Calculated properties

According to r²SCAN with HSE06's shift, a-Si24Te76 (remark: a learned potential made the glass) has a n(1550 nm) of 3.350. At the a learned potential level, amorphous silicon tantalum aluminum oxynitride (Ta/(Si+Ta+Al) = 0.16, Al/(Si+Ta+Al) = 0.06, N/(N+O) = 0.34) shows a density ρ of 3.556 g/cm³, a total atomic number density of 74.32 atoms/nm³ and a mean cation coordination number of 4.159. According to r²SCAN+rVV10, amorphous As29Ge27Te44 (remark: a learned potential made the glass) has a density ρ of 5.230 g/cm³, an E of 24.4 GPa, a mean coordination number ⟨r⟩ of 2.84, a mean nearest-neighbour bond distance of 2.601 Å and a formation energy per atom (E_form) of 0.0713 eV atom⁻¹. At the r²SCAN with HSE06's shift level, a-Zr0.73Hf0.27O1.687N0.209 (remark: a learned potential made the glass) shows a calculated optical gap E_opt from Tauc extrapolation of 4.03 eV and a n(633 nm) of 2.264.